KAu4Sn6 (Fddd), relaxed using the r2SCAN functional, a the shortest axis and c the longest; GGA-PBEsol; G/A (ballistic) across (001) 0.169 ×10¹⁵ S/m²; G/A (ballistic) across (100) 0.321 ×10¹⁵ S/m²; G/A (ballistic) across (010) 0.338 ×10¹⁵ S/m²; G/A (ballistic) across (110) 0.328 ×10¹⁵ S/m²; G/A (ballistic) across (101) 0.309 ×10¹⁵ S/m²; G/A (ballistic) across (011) 0.324 ×10¹⁵ S/m²